According to DD-PBE0 on HSE06 geometries, the complex formed by yttrium at the aluminum position and interstitial oxygen in α-alumina (charge +2, spin 1, about C1 symmetry, nucleus: O with 4 Al at 1.87 to 1.99 Å, 2.48 Å from the atom with the most spin) has a ¹⁷O hyperfine coupling (A$_{xx}$ + A$_{yy}$ + A$_{zz}$)/3 of -5.06 MHz, an anisotropic ¹⁷O hyperfine coupling constant b (A∥ = a + 2b) of -4.98 MHz, an electric quadrupole interaction constant eQV_zz/h of O-17 of 1.80 MHz and a Voronoi spin population of the atom of 0.053 electrons.
At the hybrid DFT (HSE06) level, Os on Hf's site in monoclinic HfO2 (P21/c) (charge -3, spin 1/2, about C1 symmetry, nucleus: O with 1 Os at 2.08 Å and 3 Hf at 2.10 to 2.22 Å, 2.08 Å from the atom with the most spin) (remark: this charge is never the stable one) shows a ¹⁷O hyperfine coupling (A$_{xx}$ + A$_{yy}$ + A$_{zz}$)/3 of 1.21 MHz, an anisotropic ¹⁷O hyperfine coupling constant b (A∥ = a + 2b) of -2.74 MHz, an electric quadrupole interaction constant eQV_zz/h of O-17 of -2.99 MHz, a quadrupole asymmetry parameter of 0.59, a Voronoi spin population of the atom of 0.008 electrons and a l = 1 component of the spin population in the atom's PAW sphere of 0.002 electrons.
At the PBEsol on HSE06 geometries level, the complex formed by nitrogen at the oxygen position and silicon at the hafnium position in ordered Hf$_{0.5}$Zr$_{0.5}$O$_2$ (Pc) (polar orthorhombic phase, Hf and Zr in alternate (001) planes, charge +2, spin 1/2, on the O site with 2 Hf and 2 Zr at a mean 2.19 Å, about C1 symmetry, nucleus: O with 1 N at 1.36 Å, 1 Zr at 2.15 Å and 1 Hf at 2.24 Å, 1.36 Å from the atom with the most spin) shows a ¹⁷O hyperfine coupling (A$_{xx}$ + A$_{yy}$ + A$_{zz}$)/3 of -10.4 MHz, an anisotropic ¹⁷O hyperfine coupling constant b (A∥ = a + 2b) of -37.0 MHz, an electric quadrupole interaction constant eQV_zz/h of O-17 of -10.6 MHz and a Voronoi spin population of the atom of 0.218 electrons.
At the hybrid DFT (HSE06) level, the complex formed by magnesium at the zirconium position and silicon at the zirconium position in baddeleyite (zirconia) (charge -1, spin 1/2, about C1 symmetry, nucleus: O with 3 Zr at 2.06 to 2.18 Å, 2.51 Å from the atom with the most spin) (remark: this charge is never the stable one) shows a ¹⁷O hyperfine coupling (A$_{xx}$ + A$_{yy}$ + A$_{zz}$)/3 of -17.1 MHz, an anisotropic ¹⁷O hyperfine coupling constant b (A∥ = a + 2b) of -14.2 MHz, a Voronoi spin population of the atom of 0.081 electrons, a s-orbital spin population in the atom's PAW sphere of 0.003 electrons and a l = 1 component of the spin population in the atom's PAW sphere of 0.072 electrons.
According to hybrid DFT (HSE06), platinum at the magnesium position in rock-salt magnesium oxide (charge +1, spin 1/2, about D4h symmetry, nucleus: O with 1 Pt at 2.06 Å and 5 Mg at 2.13 to 2.18 Å, 2.06 Å from the atom with the most spin, mean of 4 alike) has a ¹⁷O hyperfine coupling (A$_{xx}$ + A$_{yy}$ + A$_{zz}$)/3 of -8.68 MHz, an anisotropic ¹⁷O hyperfine coupling constant b (A∥ = a + 2b) of -2.76 MHz, an electric quadrupole interaction constant eQV_zz/h of O-17 of -6.28 MHz, a quadrupole asymmetry parameter of 0.01, a Voronoi spin population of the atom of 0.011 electrons and a s-orbital spin population in the atom's PAW sphere of 0.001 electrons.